First-principles data

LiAl(PO4)(OH) (space group P-1, no. 2) was studied in r²SCANh (remark: of the electrons alone, at long wavelengths), where its optical refractive index equals 1.61 and its optical birefringence equals 0.0283. When it is measured, the refractive index is 1.636 (montebrasite, at 589 nm, greatest principal value). CaCuP2O7 (space group P2_1/c, no. 14) was studied in BLYP (remark: of the electrons alone, at long wavelengths), where its optical refractive index equals 1.88 and its optical birefringence equals 0.207. CaGa2O4 (space group Pna2_1, no. 33) was studied in PBE+D3 (remark: of the electrons alone, at long wavelengths), where its optical refractive index equals 1.89 and its optical birefringence equals 0.0488. As measured, CaGa2O4 (phase not stated) has a refractive index of 1.751 (at 589 nm, least principal value). orthorhombic YFeO3 (space group Pnma) was studied in RPBE (remark: of the electrons alone, at long wavelengths), where its optical refractive index equals 3.14 and its optical birefringence equals 0.156. Experimentally, it has a size of the birefringence of 0.034 (single crystal, n_a - n_b, light along c, wavelengths 1100-1800 nm; later compensator data somewhat smaller, polarization rotation spectrum). weissbergite (TlSbS2) (using the r2SCAN-rVV10 relaxed structure) was studied in PBEsol (remark: on the structure from r²SCAN+rVV10, of the electrons alone, at long wavelengths), where its optical refractive index equals 3.29 and its optical birefringence equals 0.647. Within LDA, Mg2Si (space group Fm-3m, no. 225) (remark: of the electrons alone, at long wavelengths) is found to have an optical refractive index of 3.94 and an optical birefringence of 0.000. In the lab, it shows a refractive index of 4 (at 550 nm, approximate value). Within HSE06, rock-salt BaS (using the r2SCAN-rVV10 relaxed structure) (remark: on the structure from r²SCAN+rVV10, of the electrons alone, at long wavelengths) is found to have an optical refractive index of 2.07 and an optical birefringence of 0.000. Experimentally, BaS (Fm-3m) has a refractive index of 2.16 (at 590 nm). ferroelectric LiNbO3 (space group R3c, no. 161) was studied in RPBE (remark: of the electrons alone, at long wavelengths), where its optical refractive index equals 2.24 and its optical birefringence equals 0.0949. Experimentally, LiNbO3 (R3c) has a refractive index of 2.3 (at 488 nm, 298 K) and a size of the birefringence of 0.09 (single crystal, at 589 nm). Within PBE0, GdFeO3 (space group Pnma) (remark: of the electrons alone, at long wavelengths) is found to have an optical refractive index of 2.25 and an optical birefringence of 0.0406. La2Ti2O7 (space group P21) was studied in PBE0 (remark: of the electrons alone, at long wavelengths), where its optical refractive index equals 2.16 and its optical birefringence equals 0.0862. Within revPBE+D3, B1 MgO (remark: of the electrons alone, at long wavelengths) is found to have an optical refractive index of 1.78 and an optical birefringence of 0.000. Experimentally, it has a refractive index of 1.71 (at 2000 nm). rock-salt LiBr (space group Fm-3m) (on the r2SCAN structure) was studied in r²SCAN with independent particles and G0W0's gap, at 589 nm, where its optical refractive index equals 1.75 and its optical birefringence equals 0.000. Measurements on it find a refractive index of 1.783 (cubic, single crystal, at 589 nm, 298 K). AgI (space group F-43m) was studied in PBEsol (remark: of the electrons alone, at long wavelengths), where its optical refractive index equals 2.36 and its optical birefringence equals 0.000. Experiment gives it a refractive index of 2.22 (sphalerite, at 589 nm). Experiment gives AgI (iodyrite, P63mc) a size of the birefringence of 0.01 (single crystal, at 589 nm). Within BLYP, Sr(N3)2 (space group Fddd, no. 70) (remark: of the electrons alone, at long wavelengths) is found to have an optical refractive index of 1.67 and an optical birefringence of 0.379. chalcopyrite CdSiAs2 was studied in PBE+D3 (remark: of the electrons alone, at long wavelengths), where its optical refractive index equals 3.66 and its optical birefringence equals 0.00862. fluorite CaF2 was studied in r2SCAN (remark: of the electrons alone, at long wavelengths), where its optical refractive index equals 1.48 and its optical birefringence equals 0.000. In experiments on it, the refractive index is 1.42 (at 2000 nm, 298 K). In experiments on CaF2 (Fm-3m), the size of the birefringence is 0.0025 (evaporated film, from columnar microstructure, optic axis normal to film).